DFT results

r2SCAN molecular dynamics gives the recoil ejection of H from the surface of pristine Si(100) in the p(2×2) buckled-dimer reconstruction after an uptake of 6.8 H atoms nm⁻² (outward normal impulse on an outermost hydrogen atom bound to 1 surface silicon atom, recoil energy 3.707 eV, one trajectory in a 1.18 nm² simulation cell at 0 K) an E_kin,⊥ of the H atom at 2.13 fs of 2.62 eV, an E_kin,⊥ of the H atom at 4.92 fs of 1.22 eV, an E_kin,⊥ of the H atom at 9.08 fs of 0.53 eV and an E_kin,⊥ of the H atom at 15 fs of 0.26 eV.